DFT results

r2SCAN meta-GGA gives tetragonal Au8MnSc2Ti in I4/mmm a density of states N(E) averaged over approximately E_F ± 0.4 eV of 0.335 states/eV per atom, a DOS spin polarization near E_F of 4.87 % and a largest on-site spin moment of 4.371 μB. r2SCAN meta-GGA predicts that trigonal C3N3NbTi5 in P3m1 has a density of states N(E) averaged over approximately E_F ± 0.4 eV of 0.328 states/eV per atom. DFT-LDA gives monoclinic IrSr2Zn in Cm a density of states N(E) averaged over approximately E_F ± 0.4 eV of 0.541 states/eV per atom. DFT-LDA predicts that W2OF8 in C2/m (+1.2% biaxial strain in the (001) plane) has a density of states N(E) averaged over approximately E_F ± 0.4 eV of 0.491 states/eV per atom, a strain energy per atom of 0.523 meV/atom and an average in-plane stress (σ_xx + σ_yy)/2 (tensile > 0) of 0.463 GPa. GGA-PBEsol predicts that tetragonal Al2Nb5V in I4/mmm has a density of states N(E) averaged over approximately E_F ± 0.4 eV of 0.743 states/eV per atom, a G_Hill of 56.47 GPa, a Young's modulus (Voigt–Reuss–Hill average) of 152.2 GPa, a highest Γ-point phonon frequency of the simulation cell of 324.1 1/cm, a ΔH_mix relative to V3Al (P4/mmm) and Nb3Al (P4/mmm) of 32.63 meV/atom and a Hill-averaged Poisson ratio of 0.348. optPBE-vdW predicts that Mo2IrRh in P4/mmm has a density of states N(E) averaged over approximately E_F ± 0.4 eV of 0.671 states/eV per atom and a ΔH_mix relative to MoIr (P4/mmm) and MoRh (P4/mmm) of -6.267 meV/atom. r2SCAN meta-GGA gives Y2SiTe in C2/m a density of states N(E) averaged over approximately E_F ± 0.4 eV of 0.269 states/eV per atom. HSE06 hybrid DFT predicts that orthorhombic As3AuIn4Sb2 in Imm2 has a density of states N(E) averaged over approximately E_F ± 0.4 eV of 0.362 states/eV per atom and a ΔH_mix relative to In4AuSb5 (Imm2) and In4AuAs5 (Imm2) of 3.409 meV/atom. r²SCAN+rVV10 gives tetragonal ordered W0.5Mo0.5Ge2 in P4/mmm a density of states N(E) averaged over approximately E_F ± 0.4 eV of 0.209 states/eV per atom. N12 gives rhombohedral Au3MgMnSn in R3m (remark: not the ground state) a density of states N(E) averaged over approximately E_F ± 0.4 eV of 0.608 states/eV per atom, a DOS spin polarization near E_F of -45.04 % and a largest on-site spin moment of 3.678 μB. GGA-PBEsol predicts that orthorhombic ordered Hf0.5Zr0.5Ir2Ga in Cmmm has a density of states N(E) averaged over approximately E_F ± 0.4 eV of 0.252 states/eV per atom, a G_Hill of 89.93 GPa, a Young's modulus (Voigt–Reuss–Hill average) of 239.3 GPa, a highest Γ-point phonon frequency of the simulation cell of 262.8 1/cm, a ΔH_mix relative to HfIr2Ga (I4/mmm) and ZrIr2Ga (I4/mmm) of 0.309 meV/atom and a Hill-averaged Poisson ratio of 0.330. SCAN+rVV10 gives cubic AlCLa3 in Pm-3m a density of states N(E) averaged over approximately E_F ± 0.4 eV of 0.685 states/eV per atom.